| Crystal | Space group | System | expt. | Functional | Remark | Result |
|---|---|---|---|---|---|---|
| hexagonal AuZr<sub>4</sub>C<sub>2</sub>P | P-6m2, no. 187 | - | - | r²SCAN | - | C<sub>44</sub> 58.7 GPa |
| FePt | Pmma | - | FePt (P4/mmm): magnetic anisotropy constant = 6.6 MJ/m³ (298 K) | r²SCAN + spin-orbit coupling | - | MAE per unit volume 3.95 MJ/m³; E<sub>MCA</sub> 0.69 meV per magnetic atom; magnetocrystalline anisotropy field μ₀H_A 6.6 T; magnetic hardness parameter κ 1.48; upper limit of the energy product 454 kJ/m³ |
| rhombohedral Y<sub>6</sub>SeO<sub>12</sub> | R-3, no. 148 | interstitial Y, equilibrated with the crystal's decomposition phases | - | r²SCAN with HSE06 band edges | further charges may be stable | charge-state +3 formation energy (E<sub>F</sub> at the VB maximum) -0.18 eV |
| orthorhombic Pt<sub>2</sub>ScGe | Cmcm, no. 63 | - | - | r²SCAN | - | zz component of the Pt electric-field-gradient tensor in its principal axis system 18.7 ×10²¹ V/m²; (V<sub>xx</sub> − V<sub>yy</sub>)/V<sub>zz</sub> at the Pt site 0.64 |
| orthorhombic ZnPdIr<sub>2</sub>Mg<sub>2</sub>Y<sub>3</sub> | Amm2, no. 38 | - | - | r²SCAN | - | magnitude of the Ir quadrupole coupling constant 355 MHz; highest nuclear quadrupole resonance frequency of iridium 186 MHz |
| LuP₃O₉ | Cc | at 300 K | - | r²SCAN | - | lattice thermal conductivity κ<sub>L</sub> in the a direction 1.3 W/mK; κ<sub>L</sub> along b 1.1 W/mK; LTC along the c-axis 1.4 W/mK |
| Sr3CuN2 | C2/c | - | - | r²SCAN | - | magnitude of the N quadrupole coupling constant 0.883 MHz; highest nuclear quadrupole resonance frequency of nitrogen 0.817 MHz |
| tetragonal Pt<sub>9</sub>RhSc<sub>2</sub> | P4/mmm, no. 123 | - | - | r²SCAN | - | Curie temperature T<sub>C</sub> 205 K; mean-field ordering temperature 270 K; Weiss temperature 204 K |
| WO(P2O7) | C2/m | S on O's site, site 4i at 0.01 0 0.76 | - | r²SCAN+rVV10 with HSE06 band edges | - | transition level ε(+1/0) measured from the VBM 1.32 eV; transition level ε(+1/0) measured down from the CBM 2.28 eV |
| monoclinic InIrSr | C2/m, no. 12 | 193Ir Mössbauer resonance | - | r²SCAN | - | Ir quadrupole splitting 0.81 mm/s; zz component of the Ir electric-field-gradient tensor in its principal axis system 5.16 ×10²¹ V/m²; (V<sub>xx</sub> − V<sub>yy</sub>)/V<sub>zz</sub> at the Ir site 0.33 |
| TaGe2 | P6222 | - | - | r²SCAN | - | square root of the per-axis mean-square displacement (MSD) of Ta at 0 K 0.028 Å; square root of the per-axis mean-square displacement (MSD) of Ge at 0 K 0.038 Å |
| monoclinic IrMg | C2/m, no. 12 | 193Ir Mössbauer resonance | - | r²SCAN | - | Ir quadrupole splitting 1.90 mm/s; zz component of the Ir electric-field-gradient tensor in its principal axis system 11.1 ×10²¹ V/m²; (V<sub>xx</sub> − V<sub>yy</sub>)/V<sub>zz</sub> at the Ir site 0.85 |
| MnNi14Pt | Amm2 | - | - | r²SCAN + spin-orbit coupling | - | MAE per unit volume 0.12 MJ/m³; E<sub>MCA</sub> 0.0091 meV per magnetic atom |
| monoclinic RbAuSe<sub>2</sub>O<sub>8</sub> | C2/m, no. 12 | T = 300 K | - | r²SCAN | - | lattice thermal conductivity along the b axis within a single 100 nm grain 2.7 W/mK |
| orthorhombic ordered Sc<sub>0.5</sub>Al<sub>0.5</sub>N | Pmc2<sub>1</sub>, no. 26 | free carriers (electrons) | - | PBEsol on HSE06 bands | Along at least one direction, the mobility isn't converged; The power factor isn't converged with the carriers' mesh of wavevectors | a-axis drift mobility (300 K) 110 cm²/(V s); 300 K charge-carrier drift mobility parallel to the b-axis 82 cm²/(V s); μ<sub>drift</sub> (∥ c, 300 K) 45 cm²/(V s) |
| hexagonal AgTi<sub>5</sub>Sb<sub>3</sub> | P6<sub>3</sub>/mcm, no. 193 | - | - | r²SCAN | - | A^U 0.24 |
| Mn3P | I-4 | - | - | r²SCAN | - | lowest plasmon energy ħω_pl 19.81 eV; spectral width of the hyperbolic regime 0.00 eV |
| tetragonal HgCuAgSiSe<sub>4</sub> | I-4, no. 82 | Se-site vacancy | - | HSE | - | transition level ε(+2/0) measured from the VBM 0.34 eV; transition level ε(+2/0) measured down from the CBM 0.51 eV |
| orthorhombic GaSr<sub>3</sub>P<sub>3</sub> | Cmce, no. 64 | free carriers (electrons) | - | r²SCAN + spin-orbit coupling | The undoped crystal's own electrons and holes change the coefficient by 10 μV/K or more up to 10¹⁸ per cm³ at 900 K, and the second set's often at heavier doping and lower temperature too. Those values hang on the gap, and on giving electrons and holes the same relaxation time. r2SCAN usually makes a gap too narrow. HSE06 gives these bands a gap of 1.37 eV | largest ratio of power factor to scattering time at 300 K 3.2 ×10¹⁰ W/(m K² s) |
| trigonal Ir<sub>2</sub>MgBa<sub>3</sub>O<sub>9</sub> | P-3m1, no. 164 | - | - | r²SCAN | - | zz component of the Ir electric-field-gradient tensor in its principal axis system -2.34 ×10²¹ V/m²; (V<sub>xx</sub> − V<sub>yy</sub>)/V<sub>zz</sub> at the Ir site 0.00 |
| tetragonal ZnAu | I4<sub>1</sub>/amd, no. 141 | - | - | r²SCAN | - | zz component of the Au electric-field-gradient tensor in its principal axis system -11.5 ×10²¹ V/m²; (V<sub>xx</sub> − V<sub>yy</sub>)/V<sub>zz</sub> at the Au site 0.00; magnitude of the Au quadrupole coupling constant 152 MHz; highest nuclear quadrupole resonance frequency of gold 75.8 MHz |
| rhombohedral Bi<sub>8</sub>AuNi<sub>3</sub> | R-3, no. 148 | 197Au Mössbauer resonance | - | r²SCAN | - | Au quadrupole splitting 0.84 mm/s; zz component of the Au electric-field-gradient tensor in its principal axis system 7.92 ×10²¹ V/m²; (V<sub>xx</sub> − V<sub>yy</sub>)/V<sub>zz</sub> at the Au site 0.00 |
| quadruple perovskite Cr<sub>4</sub>Mn<sub>3</sub>LaO<sub>12</sub> | - | T = 600 K | - | r²SCAN+U | - | lattice contribution to the thermal conductivity 8.0 W/mK; isotopically pure lattice thermal conductivity 8.0 W/mK; lattice thermal conductivity at a grain size of 100 nm 4.9 W/mK; phononic thermal diffusivity 2.1 mm²/s; C<sub>V</sub> 3.75 MJ/(m³ K); heat-capacity-weighted anharmonic phonon linewidth as a percentage of frequency 2.2 |
| rhombohedral Al<sub>8</sub>Cr<sub>5</sub> | R3m, no. 160 | - | - | r²SCAN | - | Curie temperature T<sub>C</sub> 804 K; quadratic spin-wave dispersion coefficient 2820 meV Å²; magnetic exchange stiffness (A<sub>ex</sub>) 11 pJ/m |